According to PBEsol, ScZrN$_{2}$(110) [P4/mmm] (9.0-Å-thick slab) has a near-Fermi-level density of states (DOS, window half-width ≈ 0.2 eV) of 0.191 states/eV per atom.

According to vdW-DF3-opt1, WPtNi$_{2}$(100) [I$\bar{4}$m2] (5.5-Å-thick slab) has a near-Fermi-level density of states (DOS, window half-width ≈ 0.2 eV) of 1.037 states/eV per atom.

At the PBEsol level, Y$_{2}$Pt$_{2}$Bi(100) [P4/mbm] (15.8-Å-thick slab) (remark: doubtful) shows a near-Fermi-level density of states (DOS, window half-width ≈ 0.2 eV) of 0.445 states/eV per atom.

At the HISS level, Mg$_{2}$La$_{3}$Au$_{3}$Sn(010) [Amm2] (19.6-Å-thick slab) shows a near-Fermi-level density of states (DOS, window half-width ≈ 0.2 eV) of 0.574 states/eV per atom.

At the r2SCAN+rVV10 level, Ti$_{4}$WRu$_{3}$(110) [P4/mmm] (10.8-Å-thick slab) shows a near-Fermi-level density of states (DOS, window half-width ≈ 0.2 eV) of 0.839 states/eV per atom.

According to r2SCAN+SOC, Ag$_{5}$Cu$_{4}$(010) [Fmm2] (17.6-Å-thick slab) has a near-Fermi-level density of states (DOS, window half-width ≈ 0.2 eV) of 0.251 states/eV per atom.

At the PBEsol level, the (100) surface of ZrInTe [I4/mmm] (6.0 Å film) (remark: doubtful) shows a near-Fermi-level density of states (DOS, window half-width ≈ 0.2 eV) of 0.872 states/eV per atom.

At the optB88-vdW level, Ti$_{4}$N$_{5}$(100) [I4/m] (13.2-Å-thick slab) shows a near-Fermi-level density of states (DOS, window half-width ≈ 0.2 eV) of 0.219 states/eV per atom.

According to WC, the (110) surface of MnRhTe [F-43m] (4.3 Å film) has a near-Fermi-level density of states (DOS, window half-width ≈ 0.2 eV) of 0.827 states/eV per atom, a spin polarization P close to the Fermi level of 90.78 % and a maximum atom-resolved spin moment of 3.959 μ_B.

At the HSE06 level, In$_{3}$Se(11$\bar{2}$0) [R$\bar{3}$m] (7.8-Å-thick slab) (remark: doubtful) shows a near-Fermi-level density of states (DOS, window half-width ≈ 0.2 eV) of 0.331 states/eV per atom.

At the r2SCAN+D3(BJ)+SOC level, the (110) surface of SrCaAuAl [Amm2] (6.2 Å film) shows a near-Fermi-level density of states (DOS, window half-width ≈ 0.2 eV) of 0.797 states/eV per atom.

At the SOGGA level, Ti$_{4}$C$_{2}$PSe [P$\bar{6}$m2] shows a near-Fermi-level density of states (DOS, window half-width ≈ 0.2 eV) of 0.412 states/eV per atom.